DFT results

Task: estimate the mBEEF result for monoclinic K2PbSnGeSe4 (space group Cm, no. 8).
Answer: enthalpy of formation -0.7 eV atom⁻¹

Task: estimate the r2SCAN meta-GGA result for Mg8Ta3NbO18 (space group P3).
Answer: enthalpy of formation -3.1 eV atom⁻¹

Task: estimate the r²SCAN+D3(BJ)-ATM+SOC result for LaHCl2 (space group R3m).
Answer: enthalpy of formation -2.2 eV atom⁻¹

Q: What does DFT (PBEsol) give for monoclinic Ca2Rh2SnSiN2 (space group P21/m, no. 11)?
A: The enthalpy of formation is -0.8 eV atom⁻¹.

Q: What does DFT-LDA give for CuSbTe (space group Pnma) (remark: doubtful: it includes the strain energy of another functional's geometry)?
A: The enthalpy of formation is 0.0 eV atom⁻¹.

Q: What does r2SCAN meta-GGA give for monoclinic Zn3Cd5Hg2Se2Te8 (space group Pm, no. 6) (remark: doubtful: it includes the strain energy of another functional's geometry)?
A: The enthalpy of formation is -0.5 eV atom⁻¹.

Task: estimate the DFT-LDA result for monoclinic Y3RhNi (space group P21/m, no. 11) (remark: doubtful: it includes the strain energy of another functional's geometry).
Answer: enthalpy of formation -0.5 eV atom⁻¹

Q: What does GAM give for monoclinic MgZn2HgSeTe3 (space group Pm, no. 6)?
A: The enthalpy of formation is -0.3 eV atom⁻¹.